Calculated properties

| crystal | theory | base-10 logarithm of the contact resistivity in Ω·cm² |
|---|---|---|
| P substituting for Si in atomic layer 1 (site 3, coordinated by 2 Ti, 1 Ge and 2 Si) in sample 1 of an amorphous Ti0.62(Si,Ge)0.38 contact on Si0.5Ge0.5 | a tunnelling model on r2SCAN (VASP, relaxed) | -9.18 |
| B_Si point defect with 4 Ti, 2 Ge and 2 Si neighbours in amorphous Ti0.33(Si,Ge)0.67 at its contact with the Si0.5Ge0.5 substrate (site 7 of sample 4) | a tunnelling model on HSE06 (our DFT code, unrelaxed) | -8.58 |
| B-on-Si defect in atomic layer 3 (site 2, next to 4 Si atoms) of the Si/amorphous Ti0.50Si0.50 junction, sample 22 | a tunnelling model on HSE06+SOC | -9.31 |
| substitutional Ga on Si site 1 of plane 3, with 4 Si nearest neighbors, in wide sample 6 of an amorphous Ti0.50Si0.50 contact to Si | a tunnelling model on HSE06+SOC | -8.96 |
| P for Si in plane 3 (site 1, with 4 Si as neighbours) at a contact of amorphous Ti0.50Si0.50 on Si, wide sample 1 | a tunnelling model on HSE06+SOC | -9.36 |
| As-on-Si defect in atomic layer 4 (site 4, next to 4 Si atoms) of the Si/amorphous Ti0.50Si0.50 junction, sample 14 | a tunnelling model on HSE06 (our DFT code, unrelaxed) | -9.53 |
| selenium substituted for silicon at site 3 (next to 3 Ti and 3 Si) in atomic layer 1 of wide sample 4 of an amorphous Ti0.50Si0.50 contact on silicon | a tunnelling model on HSE06+SOC | -9.27 |
| Se for Si in plane 4 (site 1, with 1 Ge and 3 Si as neighbours) at a contact of amorphous Ti0.33(Si,Ge)0.67 on Si0.5Ge0.5, sample 2 | a tunnelling model on r2SCAN (VASP, unrelaxed) | -9.47 |
| amorphous Ti0.50Si0.50 contact on Si (sample 25) with In at void site 3 of the film, next to 3 Ti and 8 Si atoms | a tunnelling model on r2SCAN (VASP, relaxed, spin orbit: False) | -8.74 |
| amorphous Ti0.50(Si,Ge)0.50 contact to Si0.5Ge0.5 with Ga substituted for Ge at film site 24 (neighbours: 7 Ti, wide sample 6) | a tunnelling model on r2SCAN (VASP, relaxed) | -9.16 |
| Al for Si in plane 2 (site 3, with 4 Si as neighbours) at a contact of amorphous Ti0.50Si0.50 on Si, wide sample 6 | a tunnelling model on HSE06+SOC | -8.83 |
| S-doped a-Ti0.50Si0.50/Si contact sample 11 (dopant on Si site 1, layer 2, coordination: 1 Ti + 4 Si) | a tunnelling model on r2SCAN (VASP, relaxed) | -9.30 |